Simulation summary

amorphous phase of In-Ga-Zn-O with 3:2:1 cation stoichiometry, In atom (bonded to 5 O; 3.88 Å from the defect) at an O vacancy (charge 0; the missing O was bonded to 4 In; nearest metals In at 1.7 Å, In at 2.1 Å, In at 2.1 Å, In at 2.3 Å and Ga at 3.3 Å) / r2SCAN (remark: not checked against measurements; a learned potential made the glass; with the core hole its sign may differ) / In 1s binding energy shift in the initial-state approximation, relative to the In mean in the pristine film: -0.18 eV / initial-state ΔBE(In 1s) vs. the same atom without the defect: 0.07 eV
amorphous In-Zn oxide (In:Zn = 5:1), In atom (bonded to 6 O; 2.81 Å from the defect) at interstitial H (charge +1; as a hydroxyl; nearest metals Zn at 2.4 Å, In at 2.6 Å, Zn at 2.7 Å, In at 2.7 Å and In at 2.8 Å) / r2SCAN (remark: not checked against measurements; a learned potential made the glass; without the cell's charged background, about 0.2 eV higher per unit of positive charge; with the core hole its sign may differ) / In 1s binding energy shift in the initial-state approximation, relative to the In mean in the pristine film: 0.32 eV / initial-state ΔBE(In 1s) vs. the same atom without the defect: 0.34 eV
amorphous phase of In-Ga-Zn-O with 4:1:1 cation stoichiometry, In atom (bonded to 6 O; 3.59 Å from the defect) at interstitial H (charge -1; as H on metal; nearest metals In at 1.8 Å, In at 2.1 Å, Zn at 3.0 Å, In at 3.1 Å and In at 3.4 Å) / r2SCAN (remark: not checked against measurements; a learned potential made the glass; usually not the lowest form at this charge; without the cell's charged background, about 0.2 eV higher per unit of positive charge; with the core hole its sign may differ) / In 1s binding energy shift in the initial-state approximation, relative to the In mean in the pristine film: -0.25 eV / initial-state ΔBE(In 1s) vs. the same atom without the defect: -0.01 eV
amorphous In-Zn oxide (In:Zn = 1:1), In atom (bonded to 5 O; 2.63 Å from the defect) at interstitial H (charge +1; as a hydroxyl; nearest metals Zn at 2.5 Å, In at 2.6 Å, In at 2.6 Å, In at 2.7 Å and In at 3.1 Å) / r2SCAN (remark: not checked against measurements; a learned potential made the glass; includes a lasting rearrangement of the glass; without the cell's charged background, about 0.2 eV higher per unit of positive charge; with the core hole its sign may differ) / In 1s binding energy shift in the initial-state approximation, relative to the In mean in the pristine film: 0.57 eV / initial-state ΔBE(In 1s) vs. the same atom without the defect: 0.26 eV
amorphous In-Zn oxide (In:Zn = 2:1), In atom (bonded to 4 O; 3.61 Å from the defect) at an O vacancy holding one H (charge +1; as H on metal; the missing O was bonded to 3 In and 1 Zn; nearest metals In at 2.1 Å, In at 2.2 Å, In at 2.5 Å, Zn at 2.7 Å and In at 3.6 Å) / r2SCAN (remark: not checked against measurements; a learned potential made the glass; includes a lasting rearrangement of the glass; without the cell's charged background, about 0.2 eV higher per unit of positive charge; with the core hole its sign may differ) / In 1s binding energy shift in the initial-state approximation, relative to the In mean in the pristine film: 0.23 eV / initial-state ΔBE(In 1s) vs. the same atom without the defect: -0.03 eV
amorphous In-Ga-Zn oxide (In:Ga:Zn = 2:1:1), In atom (bonded to 4 O and 1 H; to 5 O without the defect; 1.86 Å from the defect) at an O vacancy holding two H (charge 0; as two H on metals; the missing O was bonded to 1 In, 2 Ga and 1 Zn; nearest metals Ga at 1.7 Å, Zn at 1.8 Å, In at 2.2 Å, Ga at 3.1 Å and In at 3.7 Å) / r2SCAN (remark: not checked against measurements; a learned potential made the glass; with the core hole its sign may differ) / In 1s binding energy shift in the initial-state approximation, relative to the In mean in the pristine film: 0.04 eV / initial-state ΔBE(In 1s) vs. the same atom without the defect: -0.17 eV
amorphous In-Ga oxide (In:Ga = 3:1), In atom (bonded to 6 O; 2.76 Å from the defect) at interstitial H (charge -1; as a hydroxyl; nearest metals Ga at 2.7 Å, Ga at 2.7 Å, In at 2.8 Å, In at 2.8 Å and Ga at 3.2 Å) / r2SCAN (remark: not checked against measurements; a learned potential made the glass; metals trap two of the electrons, and in HSE06 such forms are almost never as stable as charge +1; includes a lasting rearrangement of the glass; without the cell's charged background, about 0.2 eV higher per unit of positive charge; with the core hole its sign may differ) / In 1s binding energy shift in the initial-state approximation, relative to the In mean in the pristine film: 0.12 eV / initial-state ΔBE(In 1s) vs. the same atom without the defect: 0.14 eV
amorphous In-Ga oxide (In:Ga = 1:2), In atom (bonded to 6 O; 3.92 Å from the defect) at an O vacancy holding two H (charge 0; as two H on metals; the missing O was bonded to 2 Ga; nearest metals Ga at 1.7 Å, Ga at 1.9 Å, Ga at 2.6 Å, In at 3.4 Å and In at 3.5 Å) / r2SCAN (remark: not checked against measurements; a learned potential made the glass; includes a lasting rearrangement of the glass; with the core hole its sign may differ) / In 1s binding energy shift in the initial-state approximation, relative to the In mean in the pristine film: 0.24 eV / initial-state ΔBE(In 1s) vs. the same atom without the defect: 0.02 eV
amorphous In-Ga-Zn oxide (In:Ga:Zn = 5:1:6), In atom (bonded to 5 O; 3.54 Å from the defect) at two interstitial H from a split H2 (charge 0; as one H on metal and a hydroxyl; the metals nearest to either H are Zn at 1.7 Å, Zn at 1.8 Å, In at 2.7 Å, Zn at 2.7 Å and Zn at 2.7 Å) / r2SCAN (remark: not checked against measurements; a learned potential made the glass; with the core hole its sign may differ) / In 1s binding energy shift in the initial-state approximation, relative to the In mean in the pristine film: -0.03 eV / initial-state ΔBE(In 1s) vs. the same atom without the defect: 0.01 eV
amorphous In-Ga-Zn oxide (In:Ga:Zn = 1:1:4), In atom (bonded to 5 O; 3.97 Å from the defect) at an O vacancy holding one H (charge -1; as H on metal; the missing O was bonded to 1 Ga and 2 Zn; nearest metals Ga at 1.6 Å, Zn at 1.7 Å, Zn at 2.3 Å, Zn at 3.1 Å and Zn at 3.2 Å) / r2SCAN (remark: not checked against measurements; a learned potential made the glass; metals trap two of the electrons, and in HSE06 such forms are almost never as stable as charge +1; without the cell's charged background, about 0.2 eV higher per unit of positive charge; with the core hole its sign may differ) / In 1s binding energy shift in the initial-state approximation, relative to the In mean in the pristine film: -0.05 eV / initial-state ΔBE(In 1s) vs. the same atom without the defect: 0.02 eV
amorphous InGaO_x (In/Ga = 1/1), In atom (neighbours O at 2.08, 2.10, 2.12, 2.16 and 2.17 Å; nearest metal Ga at 3.26 Å; 1.92 Å from the defect) at an O vacancy (charge +2; the missing O was bonded to 1 In and 2 Ga; nearest metals Ga at 1.8 Å, In at 1.9 Å, Ga at 2.9 Å, Ga at 3.2 Å and In at 3.7 Å) / r2SCAN (remark: not checked against measurements; a learned potential made the glass; without the cell's charged background, about 0.2 eV higher per unit of positive charge; with the core hole its sign may differ) / In 1s binding energy shift in the initial-state approximation, relative to the In mean in the pristine film: 0.04 eV / initial-state ΔBE(In 1s) vs. the same atom without the defect: 0.46 eV
amorphous phase of In-Ga-Zn-O with 1:4:1 cation stoichiometry, In atom (neighbours O at 2.10, 2.12, 2.13, 2.15, 2.18 and 2.47 Å; nearest metal Ga at 3.04 Å), defect-free, quenched sample 8 / r2SCAN (remark: not checked against measurements; a learned potential made the glass) / In 1s binding energy shift in the initial-state approximation, relative to the In mean in the pristine film: -0.26 eV